DFT results

Crystal, Symmetry, System, Theory, Result
In3Pt2, No. 164, "Ag_{Pt} defect, 16.7% Ag substitution", LDA, density of states within about 0.4 eV of the Fermi level 0.276 states/eV per atom
CuIr2Sc3, No. 123, "neutral Sc_{Ir} defect, 24 atoms per supercell, pure elements as reference", r2SCAN, formation energy 3.1 eV
Zr2MoGe6, C222, -, PBEsol, elastic Debye temperature 465.4 K
La3SnO2, I4/mmm, "N substituting for O, 1 in 10", r2SCAN, density of states within about 0.4 eV of the Fermi level 0.332 states/eV per atom
A15 Nb3Pt, Pm-3n, "Ru substituting for Nb, 1 in 24", TM, density of states within about 0.4 eV of the Fermi level 1.051 states/eV per atom
S3SeVW, No. 44, "neutral v_{W} defect, supercell size: 24 atoms", r2SCAN+D3(BJ), mean outward shift of the defect site's first shell of neighbours 0.019 Å; largest shift of a host atom 0.487 Å
Ti2Si3C5, Imm2, "neutral C vacancy (next to 1 Si and 3 Ti), 50-atom cell, from the pure elements", r2SCAN, formation energy 2.2 eV
FeMoNiRh (100), No. 119, 3.6 Å thick film, PBEsol, net magnetic moment 0.6 μB/atom